{"formula": "hydroxylated (101) surface of α-cristobalite SiO2, 4.9 OH nm⁻², all single silanols", "case": "reaction O-H* + Y(MeCp)3 → O-Y(MeCp)2* + MeCpH (first ligand exchange), A = 1.63 nm² per surface cell", "xc": "r2SCAN+rVV10", "remark": "this method missed its lab check on barriers", "activation barrier (from the adsorbed state) [eV]": 0.57, "transition-state energy (relative to the separated reactants) [eV]": -0.84, "reverse barrier (from the adsorbed products) [eV]": 0.74, "overall barrier (largest rise from any state to a later one, desorption included) [eV]": 0.78}